{"compound": "Cr2Si2O7", "space_group": "C2/m", "method": "DFT-r2SCAN", "theoretical E_g^dir [eV]": 2.79}
{"compound": "CaNi3Al2 (30-31)", "space_group": "P6/mmm, hexagonal", "system": "non-spin-polarized", "method": "r²SCAN+rVV10", "γ_surf [J/m²]": 1.9}
{"compound": "Mg3Hg2Se5", "space_group": "I-4m2, tetragonal", "method": "HSE06 with spin-orbit coupling where it matters, averaged at 300 K, over all directions", "average effective mass of holes with the HSE06 hybrid functional [mₑ]": 0.98}
{"compound": "In2TeSe4", "space_group": "C2/m", "method": "r²SCAN+rVV10", "calculated density [g/cc]": 5.57, "signed distance to the hull of all other phases (positive above) [meV atom⁻¹]": 16, "E_coh [eV/atom]": 3.13}